DFT results

At the B3LYP-D4/C-PCM level, the first intermediate in the aqueous cleavage of the B-O bond of B(OH)2-OSi(OH)3 (a cluster model of borosilicate glass) by acid hydrolysis with H3O⁺ (2 further explicit waters, etchant at 1 mol/L, associative path; at this point: adduct) shows a B-O distance (bond to the leaving group) of 1.422 Å.
At the DFT-PBEsol level, one Ru atom coadsorbed with 0.25 monolayer of C on Pt(111) (remark: the same calculation in r2SCAN+rVV10 missed its lab check on metal adatoms; the added element's arrangement is assumed) shows an adsorption energy from the free atom (negative if bound) of -6.458 eV.
At the PBEsol on HSE06 geometries level, a gold interstitial defect (Auᵢ) in wurtzite gallium(III) nitride (P6₃mc, No. 186) (charge +2, spin 1/2, about Cs symmetry) shows a net spin on all the Au atoms of 0.12 electrons, a net spin on all the Ga atoms of 0.01 electrons and a net spin on all the N atoms of 0.87 electrons.
According to DFT-r2SCAN, a Ga atom (bonded to 4 O; 2.84 Å from the defect) at an O vacancy holding one H (charge -1; as H on metal; the missing O was bonded to 1 In, 1 Ga and 1 Zn; nearest metals Ga at 1.5 Å, Zn at 1.7 Å, In at 2.3 Å, Zn at 3.0 Å and Zn at 3.3 Å) in amorphous InGaZnO₄ with a low mass density of 5.24 g cm⁻³ (remark: not checked against measurements; a learned potential made the glass; it may ionize in a larger cell; metals trap two of the electrons, and in HSE06 such forms are almost never as stable as charge +1; without the cell's charged background, about 0.2 eV higher per unit of positive charge; with the core hole its sign may differ) has an initial-state Ga 1s binding-energy shift (relative to its element's mean in the defect-free film) of -0.17 eV and an initial-state Ga 1s binding-energy shift (relative to the same atom without the defect) of 0.08 eV.
At the RPBE//rev-vdW-DF2 level, the reaction Ir(C2H4)2(acac)* → Ir(CH3C(O)CC(CH3)O)(C2H4)2* + H* on Ir(211) precovered with 1.6 acac per nm² (1.82 nm² cell, acac: acetylacetonate) (remark: the layer has a lower arrangement that the search missed; the layer rearranges into a higher form than its reference, and a lower one may exist; the search may have missed a lower arrangement of the layer) shows an energy of the transition state relative to the gas-phase reactant of 1.58 eV and an energy of the transition state less that on the clean surface, both relative to the gas of 1.47 eV.
At the r²SCAN+rVV10 level, a ferroelectric o-phase (Pca21) HfO₂ (001) layer between two grounded W (110) contacts (8 cation planes thick, bcc W strained to fit the film, abrupt single-domain model, polarization counted from cubic fluorite, with 1/2 O added for each outermost cation at its top interface, polarized away from the top interface) (remark: the same calculation in HSE06 missed its lab check) shows an electron barrier (interface that the polarization points away from) of 2.02 eV, an electron barrier (interface that the polarization points toward) of 2.34 eV, a hole barrier (interface that the polarization points away from) of 2.95 eV and a hole barrier (interface that the polarization points toward) of 2.64 eV.
At the r²SCAN molecular dynamics level, a struck Si lattice atom in silicon dioxide (α-quartz structure, bonded to 4 O, 180-atom cell at 0 K, kicked along [-0.06 -0.94 1 0.29], 48° from pointing at a bonded neighbour, on a line that passes 1.2 Å from the O atom 1.1 Å ahead) (remark: this method missed its lab check in oxides; from the kinematics of one head-on collision with a free atom) shows a minimum H ion energy to give the threshold recoil (for any lasting damage) of 256 eV, a minimum He ion energy to give the threshold recoil (for any lasting damage) of 78.3 eV, a minimum B ion energy to give the threshold recoil (for any lasting damage) of 42.6 eV, a minimum F ion energy to give the threshold recoil (for any lasting damage) of 35.5 eV, a minimum Ar ion energy to give the threshold recoil (for any lasting damage) of 35.3 eV and a minimum As ion energy to give the threshold recoil (for any lasting damage) of 43.1 eV.
At the rev-vdW-DF2 level, the band of the bend of OH bonded to two Hf (the 3rd highest in wavenumber of 4 such; 3 modes per cell) at the reacting site after the step O-H* + MoO2Cl2 → O-MoO2Cl* + HCl on HfO₂(001) (monoclinic, hydroxylated, 7.6 bridging OH/nm²) (1.1 nm² cell) (remark: not checked against measurements; the product may have lower forms) shows an infrared intensity (per cell, field normal to the surface) of 27 km/mol.
According to DD-r²SCAN, Ca on Ga's site next to Mg on Ga's site in beta-Ga2O3 (C2/m) (in its lowest form at each charge) (remark: the pair may not be bound; not checked against measurements) has a lowest principal value of the elastic dipole (positive if it expands the crystal) (charge -2, Fermi level at the valence band top) of 16.3 eV, a middle principal value of the elastic dipole (positive if it expands the crystal) (charge -2, Fermi level at the valence band top) of 19.4 eV and a highest principal value of the elastic dipole (positive if it expands the crystal) (charge -2, Fermi level at the valence band top) of 24.6 eV.
At the r²SCAN+rVV10 level, a free-standing (1̄11) slab of monoclinic (P21/c) ZrO₂ with 6 cation layers (bare, doped with 2 Lu for Zr and 1 O vacancy per 44 Å² cell, dopants in the middle layers) (remark: not checked against measurements) shows a mean effective coordination number of Lu of 6.35, a mean bond length of Lu of 2.209 Å, a mean Bader charge of Lu of 2.12 e, a shortest distance from Lu to Lu of 4.03 Å, a shortest distance from Lu to O vacancy of 2.22 Å and a mean change in the bond vectors far from the dopants of 0.07 Å.
According to r²SCAN with semicore states, an O atom (bonded to 1 In, 1 Ga and 1 Zn at 1.84 to 2.11 Å) in amorphous 2:1:3 indium-gallium-zinc oxide (defect-free, quenched sample 6) (remark: such values missed their lab check; a learned potential made the glass) has a quadrupole coupling C_Q of ¹⁷O of -5.36 MHz.
At the DFT-HSE06 level, gallium-site sodium (Na_{Ga}) in Ga₃AlP₄ (P4̄3m, No. 215) (an ordered alloy) shows a zero phonon line (electron capture at charge -1) of 1.51 eV, a relaxation energy (electron capture at charge -1) of 0.29 eV, a mean phonon energy (electron capture at charge -1) of 31 meV, a lower bound on the Huang Rhys factor (electron capture at charge -1) of 9.5, a classical barrier to nonradiative capture (electron capture at charge -1) of 1.25 eV and an emission peak if radiative (electron capture at charge -1) of 1.21 eV.
At the DFT-r2SCAN level, cleavage fracture on a (100) plane decorated with Al_Ti substitutional defects in titanium mononitride (Fm3̄m, No. 225) (2.79 Al per nm² or 1 per 4 primitive cells of the plane, neutral cell, cut between atomic planes 2.12 Å apart, with Ti and N outermost on both sides) (remark: not checked against measurements) shows a change in the relaxed work of separation per Al atom (its segregation energy from the crystal to the new surface, negative if it embrittles) of 0.19 eV, a relative change in the relaxed work of separation (from the pure crystal's) of 2.8 % and a relaxed work of separation (both faces together) of 3.04 J/m².
According to DFT-r2SCAN, a vacancy–sodium defect pair (V_{Cd}–Na_{Cd}) in zinc blende cadmium(II) telluride (F4̄3m, No. 216) (in its lowest form at each charge) (remark: the pair may not be bound; not checked against measurements) has a relaxation volume (charge -3, Fermi level at the valence band top) of -21.0 Å³, a relaxation volume (charge -3, Fermi level at the conduction band bottom) of -59.3 Å³, a slope of the formation energy with tensile biaxial strain in the (001) plane (charge -3, Fermi level at the valence band top, minimum over orientations) of 33 meV/%, a slope of the formation energy with tensile biaxial strain in the (001) plane (charge -3, Fermi level at the valence band top, maximum over orientations) of 39 meV/%, a slope of the formation energy with tensile strain under uniaxial stress along [110] (charge -3, Fermi level at the valence band top, minimum over orientations) of 15 meV/% and a slope of the formation energy with tensile strain under uniaxial stress along [110] (charge -3, Fermi level at the valence band top, maximum over orientations) of 20 meV/%.
According to DFT-r2SCAN, W_Al at the CSL interface between NiAl(110) and bcc Ta(110) (one solute atom per 0.70 nm², matched at 2:3 surface cells, rotated by 0°, Ta strained by 0.1% and 0.1%) (remark: not checked against measurements; an idealized interface, with no sites tried inside the Ta) has a segregation energy from a substitutional site in bulk NiAl (negative if bound) (most stable site) of -0.50 eV.
At the rev-vdW-DF2 level, the reaction Al(EtCp)Cl* → Al(EtCp)* + Cl* on Al/Ru-terminated RuAl(110) (remark: this method missed its lab check; an adsorbate's ring lies on the surface, and has nearly left its metal) shows an activation barrier from the adsorbed reactant of 0.46 eV.
According to RPBE, Mn at the Σ5 (001) twist grain boundary in bcc Mo (1.01 solute atoms per nm²) (remark: the same calculation in r2SCAN missed its lab check) has a segregation energy from its most stable site in bulk Mo (negative if bound) (most stable site) of -0.57 eV.
According to RPBE//rev-vdW-DF2, the reaction Al(CH3)2Cl* → Al(CH3)2* + Cl* on Al-terminated Al3Ta(110) precovered with 15.1 F per nm² (1.4 nm² cell) (remark: the surface itself rearranges; the layer rearranges into a lower form than its reference; the layer has a lower arrangement that the search missed; counts from the reactant's rearranged layer; the search may have missed a lower arrangement of the layer; may include a further rebuilding of the surface) has an activation barrier from the adsorbed reactant of 0.13 eV.
According to r²SCAN+rVV10, single Y atom on free-standing monolayer 1H-MoTe₂ with one Te of the top layer substituted by O (where it lands from below) has a Bader charge of Y of 1.18 e, a Hirshfeld moment of Y of 1.05 μB, a net spin moment of 3 μB and a shortest Y-Te distance of 2.90 Å.
According to DFT-r2SCAN, an O atom (neighbours In at 2.06 Å (which has 4 O), In at 2.15 Å (6 O), In at 2.29 Å (6 O); 2.64 Å from the defect) at interstitial H (charge -1; as H on metal; nearest metals Zn at 1.8 Å, In at 2.0 Å, In at 2.1 Å, Zn at 2.9 Å and Zn at 2.9 Å) in amorphous indium zinc oxide with an atomic In:Zn ratio of 1:2 (remark: such values missed their lab check; a learned potential made the glass; usually not the lowest form at this charge; includes a lasting rearrangement of the glass) has a quadrupole coupling C_Q of ¹⁷O of 4.85 MHz and a field-gradient asymmetry η of 0.47.
At the DD-r²SCAN level, gallium-site titanium (Ti_{Ga}) in zinc blende gallium(III) phosphide (net spin 1 μB at charge 0 and 2 μB at charge -1) shows a transition level above valence band (0/-1) of 1.52 eV and a transition level below conduction band (0/-1) of 0.83 eV. Experimentally, GaP (F-43m) has a defect level below the conduction band of 0.5 eV (for Ti, acceptor, substitutional, DLTS and DLOS).
At the DFT-r2SCAN level, Si on Al's site next to Si on Al's site in theta-Al2O3 (C2/m) (charge -2, Cs symmetry, atom: the defect's Si with the shorter distance to its nearest O, with 3 O and 1 Si as neighbours) shows an on-site force constant (stiffest axis, with all other atoms held) of 40.1 eV/Å², an on-site force constant (middle axis, with all other atoms held) of 33.8 eV/Å² and an on-site force constant (softest axis, with all other atoms held) of 33.1 eV/Å².
According to ωB97X-D3(BJ), an intermediate of the gas-phase ligand exchange Pt(CH3)3Cp + AlCl3 → Pt(CH3)3Cl + AlCpCl2 (singlet, with both the old and the new bonds) has an entropy at 298 K and 1 bar relative to the separated reactants of -197.0 J/(mol K), a Pt-Cl distance (additional bond between the two reactants) of 2.60 Å, a Pt-Cl Mayer bond order (additional bond between the two reactants) of 0.26 and a total Hirshfeld charge on the first reactant's atoms of 0.17 e.
At the ωB97M-V/C-PCM//B3LYP-D4 level, the aqueous cleavage of the Si-N bond of Si(OH)3-NHSiH3 (a cluster model of silicon nitride) by water (helped by HF) (3 further explicit waters, etchant at 1 mol/L, associative path) (remark: this method missed its lab check; another of the molecules may react from a side branch more easily; ωB97M-V's Si-N barriers are far below those from measured etch rates) shows a Gibbs energy barrier at 25 °C (largest rise from the reactants or any minimum reached first) of 49.5 kJ/mol and a log10 of the Eyring rate per bond in s⁻¹ (25 °C, 1 mol/L of etchant) of 4.1.